Simulation summary

DFT (LDA) gives a neutral N vacancy in Si2N2O (Cmc21) (30-atom cell, from the pure elements) (remark: doubtful: it includes the strain energy of another functional's geometry) an E_form of 6.00 eV.
DFT-PBEsol gives a (010) slab of KAgO2 (P21/c, monoclinic) (5.6-Å-thick slab) a mean nearest-neighbour (NN) spacing of 2.119 Å, a distance between the top and bottom atomic planes of the slab of 4.758 Å and a separation of the closest pair of atoms of 1.904 Å.
DFT-PBEsol gives a (110) slab of zinc-blende Si0.5Ge0.5 (9.8 Å film with H-terminated surfaces) a valence band maximum below the vacuum level of 4.47 eV.
SCAN gives Cs4PdPtC4 (P-3m1, trigonal) a calculated max. energy gap near E_F of 1.535 eV and a calculated ε(lowest unoccupied) − ε(highest occupied) of 1.535 eV.
DFT-PBEsol gives LaMnAs (P4/nmm, tetragonal) a C13 of 63.24 GPa, a C33 of 46.33 GPa, a C44 of 33.34 GPa and a largest local spin magnetic moment μ_spin of 1.283 μ_B.
DFT-r2SCAN gives ilmenite-type silver bismuthate an a of 5.682 Å, a c-axis length of 15.79 Å, a ρ of 8.233 g/cm^3, a mean nearest-neighbour (NN) spacing of 2.163 Å and an average distance d_avg from Ag to the 6 nearest atoms of 2.480 Å. Measurements on it find a = 5.641, c = 16.118 Å (ilmenite-type, 296 K, neutron powder diffraction) and a density of 8.18 g/cm³ (ilmenite-type, 296 K, from unit cell, neutron powder diffraction).
Tersoff (force field) predicts that CSi7 (P3m1, trigonal) has an average volume per atom of 17.3 Å^3/atom.
PBE+D3(BJ) gives a neutral native molybdenum interstitial in ordered W0.5Mo0.5S2 (P-3m1, trigonal) (48-atom cell, μ_i = μ_i(pure element)) an E_form of 2.35 eV.
DFT-PBE gives the (010) surface of TiRuO4 (Cmmm) (10.0 Å film) a surface formation energy of 0.57 J/m2.
DFT-PBE predicts that SnSiO4 (P2) has an electron effective mass m* of 0.57 m0.
DFT-PBE predicts that the (10-10) surface of InTe (P63/mmc) (7.5 Å film) (remark: doubtful) has a density of states within about 0.2 eV of the Fermi energy of 0.463 states/eV per atom.
PET-OMat-S (machine-learned potential) gives MoRu (Pm-3m, cubic) an average volume per atom of 15.1 Å^3/atom.
RPBE predicts that a (100) slab of Hf2CSi (Pmn21, orthorhombic) (9.6-Å-thick slab) has a density of states within about 0.2 eV of the Fermi energy of 0.381 states/eV per atom.
DFT-PBEsol gives a (0001) slab of InGaO3 (R-3, rhombohedral) (14.1-Å-thick slab) a calculated bandgap of 1.76 eV. Experimentally, bulk InGaO3 (β-Ga2O3 type, C2/m) has a band gap of 3.3 eV (approximate).
DFT-PBEsol gives W substituting for Hf in HfTiSi2 (P21/m) (25% W) a density of states within about 0.4 eV of the Fermi energy of 0.428 states/eV per atom.
HSE06+D4 predicts that AlIn2Ga3As6 (P31m, trigonal) has a calculated bandgap of 0.92 eV.
DFT-PBEsol predicts that Zn2SeTe (P3m1) has a harmonic mean of the directional hole effective masses of 0.204 m0, a Voigt–Reuss–Hill shear modulus of 25.16 GPa, a VRH-averaged elastic modulus E of 65.67 GPa, a C11 of 91.23 GPa and a C12 of 41.64 GPa.
DFT (LDA) gives a neutral As-on-P antisite (site 6 of 6) in Al5InGa2P6As2 (P1) (32-atom cell, from the pure elements) (remark: doubtful: it includes the strain energy of another functional's geometry) an E_form of 0.12 eV.
DFT-r2SCAN predicts that a (010) slab of TiIrSi2 (Pmc21, orthorhombic) (13.9-Å-thick slab) has a work function of 4.72 eV.
DFT-PBEsol gives a neutral missing silicon atom in FeB-type hafnium monosilicide (32-site supercell) a density of states within about 0.4 eV of the Fermi energy of 0.404 states/eV per atom.
DFT-PBEsol predicts that phosphorus substituting for sulfur (site 2 of 2) in ordered ZnS0.5Se0.5 (I-42m, tetragonal) (25% P substitution) has an a of 5.426 Å, a c-axis length of 22.52 Å, a mean dopant–neighbour distance over the 4 closest atoms of 2.312 Å and a volumetric strain based on volume per atom of 0.086 %.
DFT-PBEsol gives ordered Al0.6In0.4As0.6Sb0.4 (Cm, monoclinic) a ρ of 4.732 g/cm^3, a mean nearest-neighbour (NN) spacing of 2.540 Å, an a of 14.12 Å, a lattice parameter b of 4.273 Å, a c-axis length of 10.41 Å and a cell angle beta (conventional cell) of 119.5 °.
DFT-PBEsol predicts that neutral magnesium on the nickel site (site 2 of 2) in MgNi4O5 (R-3m, rhombohedral) (40-site supercell) (remark: doubtful) has a density of states within about 0.4 eV of the Fermi energy of 0.583 states/eV per atom and a total magnetic moment per cell of 19.77 μ_B.
DFT-PBEsol gives bcc gold a density of states within about 0.4 eV of the Fermi energy of 0.278 states/eV per atom.
DFT-PBEsol predicts that a neutral missing hydrogen atom (next to 2 Cs and 4 Rb) in ordered Cs0.25Rb0.75H (Pm-3m, cubic) (32-site supercell) has a total magnetic moment per cell of 1 μ_B and a largest local spin magnetic moment μ_spin of 0.018 μ_B.
DFT-PBE gives ordered KNaSi0.25Ge0.75As2 (C2, monoclinic) a ρ of 3.139 g/cm^3, a mean nearest-neighbour (NN) spacing of 2.774 Å, an a of 9.428 Å, a lattice parameter b of 12.93 Å, a c-axis length of 9.497 Å and a cell angle beta (conventional cell) of 91.64 °.
SCAN gives Hf2ZrTi3NiAl2 (Pm, monoclinic) a density of states within about 0.4 eV of the Fermi energy of 0.968 states/eV per atom.
DFT-PBE predicts that ordered Ga0.5Al0.5P0.75As0.25 (Cm, monoclinic) has an a of 13.05 Å, a lattice parameter b of 3.933 Å and a c-axis length of 6.815 Å.
DFT (LDA) predicts that Pb2STe (R-3m) has a calculated bandgap of 0.37 eV.
GFN1-xTB (tight binding) gives SnSiGe2 (P-4m2) a θ_D from the mean sound velocity of 271.8 K.
DFT-PBEsol predicts that W3Ti2SiC6 (P-62m, hexagonal) has a density of states within about 0.4 eV of the Fermi energy of 0.367 states/eV per atom.
PBE+D3(BJ) predicts that a sheet of GeSSe (P3m1) (4 layers) has a mean nearest-neighbour (NN) spacing of 2.478 Å, a height difference Δz between the highest and lowest atoms of 20.48 Å and a mean interlayer spacing ⟨d⟩ of 5.857 Å.